Simulation summary

C5Si4Sn (R3m), P incorporated on the C sublattice (PC) (site 5 of 5), site fraction 1/15
functional: SevenNet-l3i5 (machine-learned potential)
substitution energy: 0.64 eV

CNTi2 (P4/mmm), neutral N monovacancy (VN), 32 atoms per supercell
functional: LDA
density of states within about 0.4 eV of the Fermi level: 0.299 states/eV per atom

CdHgS2(11-20) slab (R3m), 8.3-Å-thick slab
functional: PBE
electron affinity: 4.56 eV

scheelite strontium tungstate (I4_1/a), neutral O monovacancy (VO), 24 atoms per supercell
functional: PBE
theoretical widest gap near the Fermi level: 2.586 eV
theoretical gap between filled and empty levels: 1.776 eV

cubic BAs (F-43m), (110) surface, 11.8 Å film
functional: r2SCAN
surface energy: 1.60 J/m²

AlAs3In3P (Pm)
functional: PBEsol
energy of mixing from In4PAs3 and Al4PAs3 in the Pmm2 structure: 5.610 meV/atom

SeTe3 (Im-3m)
functional: PET-OMAD-S (machine-learned potential)
bulk modulus: 55 GPa

AlFe2W(110) slab (Fm-3m), 6.2-Å-thick slab
functional: vdW-DF
remark: not the ground state
work function: 4.51 eV

LiNa3Nb4O12 (C2)
functional: PBEsol
remark: doubtful
hole mass (harmonic mean over directions): 2.944 m_e

CrNb3S6 (P6322), neutral Cr-on-Nb antisite (site 2 of 2), 40-atom cell
functional: PBEsol
density of states within about 0.4 eV of the Fermi level: 0.282 states/eV per atom
spin polarisation near the Fermi level: 51.70 %
net spin moment of the cell: 13.05 μB
largest spin moment on one atom: 2.593 μB

B1 zirconium carbide(001) slab, 9.4-Å-thick slab
functional: WC
work function: 4.01 eV
experiment: ZrC (Fm-3m): work function = 3.8 eV

cadmium oxide, (001)-oriented film, about 12 Å thick, with strontium in place of the outermost cadmium
functional: PBE+D3
ionization potential: 2.95 eV

Ge5Si9 (C2), neutral Ge vacancy (site 1 of 3), 28-atom cell, Si-rich
functional: WC
remark: doubtful: it includes the strain energy of another functional's geometry
formation energy: 3.58 eV

AlIrRuTi (P4mm)
functional: PBEsol
volume: 13.8 Å³ per atom

Ge2LaPd2 (I4/mmm), neutral O interstitial (O_i), 25-atom cell, μ_i = μ_i(pure element)
functional: r2SCAN+D3(BJ)
remark: doubtful: it includes the strain energy of another functional's geometry
formation energy: -2.17 eV

4H-germanium carbide, Al incorporated on the Ge sublattice (AlGe) (site 2 of 2), 1-in-16 doping, with -2% equibiaxial strain parallel to (0001)
functional: HSE06
remark: doubtful
net spin moment of the cell: 0.000 μB
largest spin moment on one atom: 0.000 μB